Calculated properties

crystal; case; theory; remark; result
clean (111) surface of Cu; "reaction F* + SiMe3* → SiMe3F (ligand's removal by a reducing agent's fragment; following SiMe3F → SiMe3* + F*; the grafted Si is bonded to three Cu of the surface), periodic surface cell, 0.88 nm²"; r2SCAN+rVV10; not checked against measurements; "E_a 0.79 eV; reverse activation energy from the adsorbed products 1.57 eV"
α-Al2O3(1-102) hydroxylated to 4.1 terminal OH and 4.1 bridging OH per nm²; etch step *Al + *OH + HCl(g) + H2O(g) → *Al-Cl + H2O(g) + H2O(g) (HCl turning OH into H2O, with H2O as the proton's relay), supercell cross-section 1.22 nm²; r2SCAN+rVV10; "not checked against measurements; no saddle was found; the barrier from the intact adsorbed state is unknown; the path is probably at a poor site"; activation barrier with respect to the path's initial configuration 0.00 eV
non-crystalline SiO2 with free OH at an areal density of 1.4 nm⁻²; etch step (*O)3Si(OH) + HF(g) → (*O)2SiF(OH) + *OH (HF breaking the Si-O back bond, with a neighbouring group of the surface as the proton's relay), reacting Si initially has O nearest neighbors at 1.62, 1.64, 1.64 and 1.66 Å and loses its bond to the one at 1.64 Å, 1.45 nm² cell; HSE06-D3(BJ)//r2SCAN+rVV10; "r2SCAN+rVV10 missed its lab check on barriers; one patch of a glass that a learned potential made; one site of one small amorphous model; other bonds change too; the surface is metastable, as it has a lower form"; "activation barrier relative to the adsorbed reactants 1.63 eV; transition-state energy relative to the separated reactants 1.05 eV; reverse activation barrier 2.05 eV"
(110) surface of silicon with every outermost atom terminated by a single hydrogen atom; etch step (*Si)(*SiH)2Si• + IF5(g) → (*Si)(*SiH)2SiF + IF4(g) (the dangling bond taking F from IF5), supercell cross-section 1.25 nm²; rev-vdW-DF2//r2SCAN+rVV10; "r2SCAN+rVV10 missed its lab check on barriers; semilocal DFT tends to lower or remove radicals' barriers"; "activation barrier relative to the adsorbed reactants 0.13 eV; transition-state energy relative to the separated reactants -0.38 eV"
amorphous InGaZnO4; reaction Zn-O + NH3 → Zn-NH2 + H-O of one molecule with one Zn-O bond, at the bond with the lowest transition state found; PBE0-D3(BJ) on r2SCAN+rVV10 geometries; "barely checked against measurements; a learned potential made the glass; probably about 0.2 eV too low, to judge by coupled cluster on molecules; the search is unsure in glasses with a metal; the molecule may have easier ways to react; the attacked bond doesn't fully break; a higher saddle may lie on the way; includes the molecule's move from another atom, where it may react more easily"; E_act with respect to the molecule's most favorable state next to the bond 0.62 eV
H12Si108 model of a-Si:H with 10% H; reaction Si-Si + CH3OH → Si-OCH3 + H-Si of one molecule with one Si-Si bond, typical-bond average, N = 3; r2SCAN on r2SCAN+rVV10 geometries; "barely checked against measurements; a learned potential made the glass; probably about 0.2 eV too low, to judge by coupled cluster on molecules; many such bonds gave no path; at some sites the attacked bond doesn't fully break; at some sites a higher saddle may lie on the way"; E_act with respect to the molecule's most favorable state next to the bond 2.59 eV
bare Rh(111); reaction WF6 → WF5* + F* (dissociative adsorption), 0.99 nm² cell; r2SCAN+rVV10; "this method missed its lab check on barriers; r2SCAN+rVV10's magnetism here may be an artefact; the saddle covers only part of the step; the saddle may be that of another motion"; "activation barrier relative to the adsorbed state 0.31 eV; transition-state energy relative to the separated reactants -0.39 eV; barrier for the reverse reaction 0.02 eV; maximum uphill energy along the reaction pathway, from any state to any later one 0.31 eV"
a-SiC:H (42 at.% H, Si40C44H60); reaction Si-CH3 + HBr → Si-Br + CH4 of one molecule with one Si-CH3 bond, at the bond with the lowest-energy activated complex found; PBE0-D3(BJ) on r2SCAN+rVV10 geometries; "barely checked against measurements; the glass is a bond-switching model; probably about 0.2 eV too low, to judge by coupled cluster on molecules; a higher saddle may lie on the way"; E_act with respect to the molecule's most favorable state next to the bond 0.74 eV
bare GaAs(110) surface; "reaction PH3(g) → PH2* + H* (dissociative adsorption; PH2 goes to the Ga atom and H to the P atom) at two bonded surface atoms (bare Ga and bare P), periodic surface cell, 1.35 nm²"; r2SCAN+rVV10; this method missed its lab check on barriers; "activation barrier relative to the adsorbed state 1.20 eV; transition-state energy relative to the separated reactants 0.36 eV; barrier for the reverse reaction 1.26 eV"
otherwise clean GaSb(110) surface; reaction C2H5* + H* → C2H6(g) (recombinative desorption) at two bonded surface atoms (Ga-C2H5 and Sb-H), periodic surface cell, 1.58 nm²; ωB97M-V//r2SCAN+rVV10; r2SCAN+rVV10 missed its lab check on barriers; "E_a 1.56 eV; reverse activation energy from the adsorbed products 2.10 eV"
2×2 In adatom structure of clean InN(000-1); "reaction N2H4(g) → NH2* + NH2* (dissociative adsorption; NH2 goes to the In adatom and NH2 to the N rest atom) at an adatom and the nearest rest atom (bare In and bare N), periodic surface cell, 1.30 nm²"; RPBE//r2SCAN+rVV10; r2SCAN+rVV10 missed its lab check on barriers; "activation barrier relative to the adsorbed state 1.23 eV; transition-state energy relative to the separated reactants 0.49 eV; barrier for the reverse reaction 2.24 eV"
non-crystalline SnO2; reaction Sn-O + NH3 → Sn-NH2 + H-O of one molecule with one Sn-O bond, representative scissile bond of 2.07 Å, attacked Sn center 5-fold coordinated by O, departing O 3-fold by Sn, angled 113° and 128° from that bond; r2SCAN+rVV10; "barely checked against measurements; a learned potential made the glass; other bonds change too; probably about 0.2 eV too low, to judge by coupled cluster on molecules; the search is unsure in glasses with a metal; includes the molecule's move from another atom, where it may react more easily; the attacked bond doesn't fully break"; E_act with respect to the molecule's most favorable state next to the bond 1.30 eV
F-covered Re(0001) (8.6 F atoms per nm² on the terrace); etch step *ReF4 + *F → ReF5(g) (the Re is an adatom, and takes F from the terrace), 1.05 nm^2 surface supercell; rev-vdW-DF2//r2SCAN+rVV10; "not checked against measurements; the reference surface relaxed to a lower form; the surface rearranged as it relaxed"; "E_a 0.55 eV; reverse activation energy from the adsorbed products 0.47 eV"
Ge(110), with one F on each top Ge atom; "etch step (*Ge)(*GeF)GeF2 + HF(g) → (*GeF)GeF3 + *GeH (HF breaking the Ge-Ge back bond; once the site has reacted with 1 F2), 1.36 nm² cell"; RPBE//r2SCAN+rVV10; r2SCAN+rVV10 missed its lab check on barriers; "activation barrier relative to the adsorbed reactants 1.13 eV; transition-state energy relative to the separated reactants 1.06 eV; reverse activation barrier 1.14 eV"
bare monoclinic ZrO2(-111); "etch step *ZrF + HF(g) → *ZrF-F + H (on 1 O), where F is shared with Zr (HF splitting its H-F bond; once the site has reacted with 1 HF), 1.33 nm² cell"; ωB97M-V//r2SCAN+rVV10; "not checked against measurements; a higher saddle may lie on the way; the saddle covers only a later part of the step"; "reaction barrier with respect to the path's starting point 0.06 eV; transition-state energy relative to the separated reactants -1.45 eV; effective activation energy E_a,eff (largest uphill climb from any state to a later one) 0.06 eV"
bare GaN film surface, (10-10) orientation; reaction WF6 → WF5* + F* (dissociative adsorption), periodic surface cell, 0.99 nm²; rev-vdW-DF2//r2SCAN+rVV10; "r2SCAN+rVV10 missed its lab check on barriers; a higher saddle may lie on the way; the saddle covers only a later part of the step"; "activation barrier relative to the adsorbed state 0.10 eV; transition-state energy relative to the separated reactants -1.90 eV"
clean GaN(10-10); "reaction NH3(g) → NH2* + H* (dissociative adsorption; NH2 goes to the Sc atom and H to the N atom) at two bonded surface atoms (bare Sc and bare N), 1.32 nm² cell"; HSE06-D3(BJ)//r2SCAN+rVV10; r2SCAN+rVV10 missed its lab check on barriers; "activation barrier relative to the adsorbed state 0.73 eV; transition-state energy relative to the separated reactants -0.89 eV; barrier for the reverse reaction 1.06 eV"
amorphous Ta2O5 with a surface OH density of 4.7 nm⁻²; etch step *Ta + *OH + HBr(g) → *Ta-Br + H2O(g) (HBr turning OH into H2O), r(Ta–O) 1.86, 1.90, 1.93, 1.97, 2.16 and 2.17 Å in the initial state, 1.27 nm² cell; rev-vdW-DF2//r2SCAN+rVV10; "not checked against measurements; a barrierless path may exist; a higher saddle may lie on the way; one patch of a glass that a learned potential made; the saddle covers only a later part of the step; the surface is metastable, as it has a lower form"; "activation barrier with respect to the path's initial configuration 0.39 eV; transition-state energy relative to the separated reactants -0.39 eV"
chlorine-passivated Si0.5Ge0.5(100)-2×1 surface with a single Cl bonded to every dimer atom; etch step Cl2(g) → Cl (held as an anion, near the surface but with no covalent bond to it) + Cl (on the site's neighbour Ge and the site's own Si), with the surface's Ge-Si (the named bond) parted (the first reaction of Cl2 near the Si-Ge dimer bond of (*Ge)2(*GeCl)SiCl), near the site: one Ge that starts bonded to Cl at 2.16, Si at 2.40, Si at 2.41 and Si at 2.46 Å, 1.22 nm² cell; rev-vdW-DF2//r2SCAN+rVV10; "r2SCAN+rVV10 missed its lab check on barriers; another bond may react more easily; one random arrangement of the alloy"; "activation barrier relative to the adsorbed reactants 0.43 eV; transition-state energy relative to the separated reactants 0.22 eV; reverse activation barrier 0.50 eV; largest energy rise from any state to a later one on the reaction profile (overall barrier) 0.43 eV"
clean (110) surface of GaP; "reaction GeH4(g) → GeH3* + H* (dissociative adsorption; GeH3 goes to the Ga atom and H to the P atom) at two bonded surface atoms (bare Ga and bare P), slab area 1.25 nm² per cell"; r2SCAN+rVV10; this method missed its lab check on barriers; "energy barrier relative to the adsorbed reactants 1.21 eV; transition-state energy relative to the separated reactants 0.81 eV; activation energy of the backward reaction 0.99 eV; maximum cumulative rise in energy from any state to a later one on the reaction profile, net of any dips 1.21 eV"
hydroxylated monoclinic HfO2(-111) with 2.3 terminal and 2.3 bridging OH/nm²; reaction O-H* + VO(OiPr)3 → O-VO(OiPr)2* + iPrOH (first ligand exchange), periodic surface cell, 1.31 nm²; RPBE//r2SCAN+rVV10; r2SCAN+rVV10 missed its lab check on barriers; "activation barrier relative to the adsorbed state 0.35 eV; transition-state energy relative to the separated reactants 1.01 eV"
ScF3(100), fivefold site; ligand transfer F* + AlCl2(CH3) → Cl* + AlFCl(CH3), which hands Cl to a top Sc atom (originally bonded to 5 F), 1.62 nm^2 surface supercell; rev-vdW-DF2//r2SCAN+rVV10; "r2SCAN+rVV10 missed its lab check on barriers; no saddle was found"; activation barrier relative to the adsorbed state 2.34 eV
C(100)-(2×1):F diamond, singly F-terminated dimer atoms; etch step (*C)2(*CF)CF + F(g) → (*C)2CF2 + *CF• (F• breaking the C-C dimer bond), 1.01 nm^2 surface supercell; rev-vdW-DF2//r2SCAN+rVV10; "r2SCAN+rVV10 missed its lab check on barriers; semilocal DFT tends to lower or remove radicals' barriers"; "activation barrier relative to the adsorbed state 2.16 eV; transition-state energy relative to the separated reactants 2.00 eV; reverse activation barrier, E_a,rev 0.83 eV"
AlN(10-10) surface with every top-layer Al capped by one NH2 and every top-layer N capped by one H; "reaction N-AlMe(OiPr)* + N2H4 → N-Al(OiPr)(NHNH2)* + CH4 (co-reactant's ligand exchange; following N-H* + AlMe2(OiPr) → N-AlMe(OiPr)* + CH4; the grafted Al is bonded to one N and one NH2 of the surface), periodic surface cell, 0.93 nm²"; r2SCAN+rVV10; "this method missed its lab check on barriers; a higher saddle may lie on the way; a lower path may exist"; "activation barrier relative to the adsorbed state 1.64 eV; transition-state energy relative to the separated reactants 1.06 eV; reverse activation energy from the adsorbed products 1.83 eV; effective energy barrier including the desorption step (largest climb from any state to any later state) 1.64 eV"